BEEF-vdW gives magnesium lanthanum nickel germanide (MgLa₂Ni₄Ge₃) (P4̄m2) a density of states within about 0.4 eV of the Fermi level of 0.731 states/eV per atom.
r2SCAN gives the (100) facet of Fe-Pt compound FePt (C2/m) (4.3 Å thick layer) a surface energy of 1.80 J/m².
rev-vdW-DF2 predicts that a neutral indium vacancy defect (v_In) in Ag-Cu-In compound AgCu₃In (P1̄) (supercell size: 30 atoms, reference: pure elements) (remark: doubtful: it includes the strain energy of another functional's geometry) has a formation energy of 0.99 eV.
PBEsol predicts that the (001) facet of barium copper arsenide (BaCuAs) (P2₁3) (9.9 Å thick layer) has a computed smallest direct gap of 1.002 eV.
r2SCAN gives ordered LaCu₄Al₀.₅In₀.₅ (Immm) a density of states within about 0.4 eV of the Fermi level of 0.502 states/eV per atom and an energy of mixing from LaCu4In and LaCu4Al in the Cmmm structure of 4.161 meV/atom.
N12 gives Pd substituting for Rh in HfRhCoIn (I-4m2) (1 in 8) a density of states within about 0.4 eV of the Fermi level of 0.611 states/eV per atom, a spin polarisation near the Fermi level of 0.39 %, a net spin moment of the cell of 0.402 μB and a largest spin moment on one atom of 0.963 μB.
N12 predicts that scandium bismuth telluride (Sc₅Bi₄Te) (I4/m) has a density of states within about 0.4 eV of the Fermi level of 0.406 states/eV per atom.
LDA+U predicts that a nanosheet of copper oxide (CuO₂) (R3̄m) (1 monolayer) has a density of states within about 0.2 eV of the Fermi level of 1.560 states/eV per atom.
HSE06 predicts that strontium iron oxide (Sr₂FeO₃) (Immm) has a largest spin moment on one atom of 3.647 μB. In experiments on Sr2FeO3 (phase not stated), the ordered moment is 3.1 μB (for Fe).
rMS-RPBEl gives the (110) facet of Zn-Al compound ZnAl₃ (P4/mmm) (4.0 Å thick layer) (remark: doubtful) a density of states within about 0.2 eV of the Fermi level of 0.396 states/eV per atom.
PBEsol+SOC predicts that the (110) facet of Fe-Pt-Pd compound Fe₃Pt₂Pd (P4/mmm) (7.6 Å thick layer) has a work function of 4.93 eV.
PBEsol predicts that the (010) facet of Co-Ni compound Co₄Ni (Immm) (7.0 Å thick layer) has a work function of 4.82 eV.
HSE06 predicts that the (110) surface of Zr2MoAu (P4/mmm) (4.8 Å film) (remark: doubtful: it includes the strain energy of another functional's geometry) has a surface energy of 1.79 J/m².
optB88-vdW gives gallium substituting for indium (Ga_In) in Ba-Zn-In compound Ba₄ZnIn₂ (I4/mmm) (1/8 substitution) a density of states within about 0.4 eV of the Fermi level of 0.918 states/eV per atom.
r2SCAN predicts that zinc tin oxide (ZnSnO₃) (R32) has a lattice constant a of 5.264 Å and a lattice constant c of 14.22 Å.
vdW-DF2 gives the (001) facet of Au-Sn-Bi compound Au₆Sn₂Bi (C2/c) (14.0 Å thick layer) a density of states within about 0.2 eV of the Fermi level of 0.357 states/eV per atom.
BEEF-vdW predicts that manganese substituting for iridium (Mn_Ir) in Ir-Co-Al compound IrCo₂Al₃ (P4/mmm) (1/4 substitution) has a density of states within about 0.4 eV of the Fermi level of 0.447 states/eV per atom, a spin polarisation near the Fermi level of -30.03 %, a net spin moment of the cell of 0.601 μB and a largest spin moment on one atom of 1.652 μB.
HSE06 gives the (010) facet of Ba-Au-Ag-Zn compound Ba₂Au₆AgZn (C2/m) (10.3 Å thick layer) a density of states within about 0.2 eV of the Fermi level of 0.334 states/eV per atom.
PET-OMat-S (machine-learned potential) predicts that Sn2PbSi3C4Ge2 (P1) has a shear modulus (Hill average) of 37.40 GPa, a Young's modulus (Hill average) of 98.30 GPa, a highest zone-centre vibration of the computed cell of 798.1 cm⁻¹, a Poisson's ratio (Hill average) of 0.314, a longitudinal speed of sound in a polycrystal of 4.878 km/s and a transverse speed of sound in a polycrystal of 2.539 km/s.
r2SCAN predicts that the (010) surface of Sr2Ag2In (C2/c) (6.1 Å film) (remark: doubtful) has a density of states within about 0.2 eV of the Fermi level of 0.578 states/eV per atom.
r2SCAN gives a neutral nickel vacancy defect (v_Ni) (site 5 of 5) in Pt-Pd-Ni compound PtPd₂Ni₅ (Pmm2) (cell size N_atoms = 32) a largest spin moment on one atom of 0.995 μB.
rev-vdW-DF2 predicts that Sn3PtS8 (R-3m) has a volume of 22.6 Å³ per atom.
PET-OMat-S (machine-learned potential) predicts that the Mg-Pt-In compound MgPt₂In (I4/mmm) has a formation energy of -0.67 eV per atom.
LDA predicts that Al substituting for Sn (next to 6 S) in Sn5S6Se4 (Cm) (1 in 10) has a substitution energy of -1.04 eV.
MACE-MPA-0 (machine-learned potential) predicts that neutral antisite silicon on the germanium sublattice (Si_Ge) (site 3 of 3) in ordered Ge₀.₁₈₇₅Si₀.₈₁₂₅ (Pmm2) (32-atom supercell, Ge-rich conditions) has a formation energy of -0.08 eV.
r2SCAN predicts that neutral antisite antimony on the phosphorus sublattice (Sb_P) (site 1 of 2) in ordered InP₀.₆Sb₀.₄ (C2) (cell size N_atoms = 30) has a computed widest gap near the Fermi level of 0.528 eV and a computed gap between filled and empty levels of 0.528 eV.
M06-SX gives GaBSi₄P₂ (I4̄) (remark: doubtful) an electron effective mass of 0.30 electron masses.
PBEsol gives neutral interstitial fluorine (Fᵢ) in sodium rhodium fluoride (Na₂RhF₆) (P3̄1m) (supercell size: 27 atoms, reference: pure elements) (remark: doubtful) a formation energy of 0.15 eV.
PBEsol predicts that hafnium molybdenum oxide (Hf₂MoO₆) (C2/m) has a magnetic moment of 0.22 μB per atom.
r²SCAN+SOC predicts that the (100) facet of calcium palladium platinum germanide (CaPdPtGe₂) (I4̄m2) (4.3 Å thick layer) has a work function of 3.99 eV.
PBEsol gives the (110) facet of Cu₂HgSiSe₂Te₂ (Fmm2) (8.9 Å thick layer) a surface energy of 0.49 J/m².
HSE06 predicts that manganese at a substitutional site (Mn_Se) in trigonal Se (P3₁21) (3.7% Mn-doped) (remark: doubtful: the moment doesn't fit the electron count, so bands are partly filled on this k-mesh) has a computed gap between filled and empty levels of 0.000 eV, a net spin moment of the cell of 3.5 μB and a largest spin moment on one atom of 4.004 μB.